Computed values

crystal & symmetry & functional & remark & result \\
\hline
MoInBa2O6 & I4/mmm & r2SCAN+U & - & calculated minimum direct band gap 1.18 eV \\
ErTbNCl3 & C2/m & HSE06 & 4f levels left out & calculated minimum direct band gap 3.85 eV \\
C6H3FeN2O5 & C2/c & HSE06 & - & calculated minimum direct band gap 2.15 eV \\
CrSnF5 & Immm & HSE06 & - & calculated minimum direct band gap 3.81 eV; calculated fundamental gap including spin–orbit effects 3.75 eV \\
FeSr2O3Cl & P4/nmm & HSE06 & - & calculated minimum direct band gap 3.93 eV \\
UHg3Se2Cl6 & C2/m & HSE06 & - & calculated minimum direct band gap 2.47 eV \\
Ba3Lu2TcO9 & P-3m1 & HSE06 & - & calculated minimum direct band gap 1.49 eV \\
BeZnS2 & I-42d & HSE06 & - & calculated minimum direct band gap 4.15 eV; calculated fundamental gap including spin–orbit effects 4.14 eV \\
NaTiVCl6 & C2/c & r2SCAN+U & - & calculated minimum direct band gap 1.32 eV \\
Sc2BiK3Se6 & C2/m & HSE06 & - & calculated minimum direct band gap 3.22 eV; calculated fundamental gap including spin–orbit effects 2.54 eV; calculated smallest direct gap including spin–orbit coupling (SOC) 2.57 eV \\
Rb2AsI5 & I4mm & HSE06 & - & calculated minimum direct band gap 2.77 eV; calculated fundamental gap including spin–orbit effects 2.39 eV; calculated smallest direct gap including spin–orbit coupling (SOC) 2.57 eV \\
Fe2CoF8 & I-42m & HSE06 & - & calculated minimum direct band gap 3.35 eV \\
Gd2H4Se & R-3m & HSE06 & - & calculated minimum direct band gap 2.40 eV \\
C13H10ClN3O3 & P-1 & HSE06 & - & calculated minimum direct band gap 3.84 eV; calculated fundamental gap including spin–orbit effects 3.74 eV \\
AlTi2Te4 & C2/m & HSE06 & - & calculated minimum direct band gap 0.81 eV \\
K2O2Cl2 & P-3m1 & HSE06 & - & calculated minimum direct band gap 3.74 eV \\
C16H13FN2O2 & P-1 & HSE06 & - & calculated minimum direct band gap 3.53 eV; calculated fundamental gap including spin–orbit effects 3.47 eV \\
Mo3LiCsO10 & Pnma & HSE06 & - & calculated minimum direct band gap 4.39 eV; calculated fundamental gap including spin–orbit effects 4.15 eV \\
K2NpPuTe4 & P2/m & HSE06 & - & calculated minimum direct band gap 1.72 eV \\
SrPuO8Se2 & P-1 & HSE06 & - & calculated minimum direct band gap 2.62 eV \\
PaAlGeO6 & P-31c & r2SCAN & - & calculated minimum direct band gap 3.20 eV; calculated fundamental gap including spin–orbit effects 2.98 eV \\
Cs2HgI4 & P21/m & HSE06 & - & calculated minimum direct band gap 2.82 eV; calculated fundamental gap including spin–orbit effects 2.61 eV; calculated smallest direct gap including spin–orbit coupling (SOC) 2.61 eV \\
NH4B3H8 & Cmcm & HSE06 & - & calculated minimum direct band gap 6.94 eV; calculated fundamental gap including spin–orbit effects 6.76 eV \\
PaNi2K3O6 & C2/m & r2SCAN+U & - & calculated minimum direct band gap 3.44 eV; calculated fundamental gap including spin–orbit effects 3.16 eV \\